Simulation summary

r2SCAN run on rhombohedral NZr₃ [R3̄c] finished: resistivity at 300 K of a square wire 8 nm wide in r2SCAN, with any correction for spin-orbit coupling = 58.4 μΩ cm, Drude lifetime of the electrons at 300 K in r2SCAN, with any correction for spin-orbit coupling = 7.9 fs, phonon-limited resistivity at 77 K by Ziman's formula in r2SCAN, with any correction for spin-orbit coupling = 8.74 μΩ cm, plasma energy in r2SCAN, with any correction for spin-orbit coupling = 3.07 eV, rise of the phonon-limited resistivity with temperature at 300 K in r2SCAN, with any correction for spin-orbit coupling = 0.386 % per K, ratio of the highest to the lowest resistivity by direction in r2SCAN, with any correction for spin-orbit coupling = 1.65
r2SCAN run on Sc8As4S3 [C2/m] finished: resistivity at 300 K of a square wire 8 nm wide in r2SCAN, with any correction for spin-orbit coupling = 66.6 μΩ cm, Drude lifetime of the electrons at 300 K in r2SCAN, with any correction for spin-orbit coupling = 12.5 fs, phonon-limited resistivity at 77 K by Ziman's formula in r2SCAN, with any correction for spin-orbit coupling = 4.98 μΩ cm, plasma energy in r2SCAN = 2.95 eV, rise of the phonon-limited resistivity with temperature at 300 K in r2SCAN, with any correction for spin-orbit coupling = 0.384 % per K, ratio of the highest to the lowest resistivity by direction in r2SCAN, with any correction for spin-orbit coupling = 1.10
r2SCAN run on tetragonal MoSe₄Ti₄ [I4/m] finished: resistivity at 300 K of a square wire 8 nm wide in r2SCAN, with any correction for spin-orbit coupling = 83.0 μΩ cm, Drude lifetime of the electrons at 300 K in r2SCAN, with any correction for spin-orbit coupling = 12.4 fs, phonon-limited resistivity at 77 K by Ziman's formula in r2SCAN, with any correction for spin-orbit coupling = 8.34 μΩ cm, plasma energy in r2SCAN, with any correction for spin-orbit coupling = 2.43 eV, rise of the phonon-limited resistivity with temperature at 300 K in r2SCAN, with any correction for spin-orbit coupling = 0.378 % per K, ratio of the highest to the lowest resistivity by direction in r2SCAN, with any correction for spin-orbit coupling = 1.18
r2SCAN run on orthorhombic AsSc₅Se₄ [Immm] finished: resistivity at 300 K of a square wire 8 nm wide in r2SCAN, with any correction for spin-orbit coupling = 45.5 μΩ cm, Drude lifetime of the electrons at 300 K in r2SCAN, with any correction for spin-orbit coupling = 5.0 fs, phonon-limited resistivity at 77 K by Ziman's formula in r2SCAN, with any correction for spin-orbit coupling = 6.19 μΩ cm, plasma energy in r2SCAN, with any correction for spin-orbit coupling = 5.20 eV, rise of the phonon-limited resistivity with temperature at 300 K in r2SCAN, with any correction for spin-orbit coupling = 0.356 % per K, ratio of the highest to the lowest resistivity by direction in r2SCAN, with any correction for spin-orbit coupling = 1.06